First-principles data

Crystal	Space group	System	Method	Result
Zn4SSe3	P3m1	at 3 GPa	Stillinger-Weber (force field)	volume 21 Å³/atom
NiNbTe	P3m1	on the lattice of NiSbTe	LDA	density of states within about 0.2 eV of the Fermi level 1.618 states/eV per atom; mean Fermi velocity 1.532 10⁵ m/s; largest spin moment on one atom 0.000 μB; spin polarisation near the Fermi level 23.08 %